First-principles data

* HfSiO4 (I41/amd), P on Si's site next to Ti on Hf's site, charge -3, spin 1, about C1 symmetry: HSE06 hybrid DFT total spin population on the Hf atoms 0.02 electrons, total spin population on the O atoms 0.23 electrons, total spin population on the P atoms 0.01 electrons, total spin population on the Si atoms 0.02 electrons, total spin population on the Ti atoms 1.72 electrons
* HfO2 (Pca21), Si on Hf's site next to interstitial O, charge -1, spin 1/2, about C1 symmetry: DD-PBE0 on HSE06 geometries (remark: this charge is never the stable one; the electron may be partly the host's own) total spin population on the Hf atoms -0.02 electrons, total spin population on the O atoms 1.02 electrons, total spin population on the Si atoms 0.00 electrons
* ordered Hf0.5Zr0.5O2 (No. 7), N-Sr pair (N_O–Sr_Hf), polar orthorhombic polymorph, (001) planes occupied alternately by hafnium and zirconium, net charge 0, electron spin 1/2, at the oxygen position averaging 2.11 Å from 2 Hf and 1 Zr, symmetry close to C1: DD-PBE0 on HSE06 geometries total spin population on the Hf atoms 0.01 electrons, total spin population on the N atoms 0.74 electrons, total spin population on the O atoms 0.26 electrons, total spin population on the Sr atoms 0.00 electrons, total spin population on the Zr atoms 0.00 electrons
* monoclinic zirconium oxide (No. 14), Hf-Ti pair (Hf_Zr–Ti_Zr), q = -2, S = 1, approximate C1 symmetry: r2SCAN on HSE06 geometries total spin population on the Hf atoms 0.01 electrons, total spin population on the O atoms 0.28 electrons, total spin population on the Ti atoms 1.46 electrons, total spin population on the Zr atoms 0.25 electrons
* beta-trisilicon tetranitride, Hf-O pair (Hf_Si–O_N), 0 charge state, spin-1/2, at the N site with 3 Si neighbors at an average distance of 1.73 Å, near-Cs symmetry: DD-PBE0 on HSE06 geometries (remark: this charge is never the stable one) total spin population on the Hf atoms 0.47 electrons, total spin population on the N atoms 0.26 electrons, total spin population on the O atoms 0.03 electrons, total spin population on the Si atoms 0.24 electrons
* low quartz (silicon dioxide), Hf-Hf pair (Hf_Si–Hf_Si), charge state +1, total spin 1/2, approximate point group C1: r2SCAN on HSE06 geometries total spin population on the Hf atoms -0.03 electrons, total spin population on the O atoms 1.03 electrons, total spin population on the Si atoms 0.00 electrons
* hexagonal La2O3 (P-3m1), Hf on La's site next to Zr on La's site, charge +1, spin 1/2, about Cs symmetry: r2SCAN on HSE06 geometries (remark: this charge is never the stable one) total spin population on the Hf atoms 0.01 electrons, total spin population on the La atoms 0.39 electrons, total spin population on the O atoms 0.43 electrons, total spin population on the Zr atoms 0.17 electrons